First-principles data

We ran PET-OMat-S (machine-learned potential) on tetragonal Pt5CuP in P4/mmm, no. 123 and found that its lowest zone-center optical phonon frequency (negative if imaginary) is 52.01 cm^-1.

We ran mBJ+SOC on CO2 in P42/mnm (at 4 GPa) and found that its calculated lowest direct band-gap energy E_dir is 9.435 eV.

We ran r2SCAN on orthorhombic Ge2Si11C in Imm2, no. 44 and found that its longest Ge–neighbour distance in the first coordination sphere is 2.362 Å.

When orthorhombic BaGa4O7 in Pmn21, no. 31 ((001)-plane biaxial strain: +1%) is calculated with HSE06, the longest O–neighbour distance in the first coordination sphere is 1.895 Å.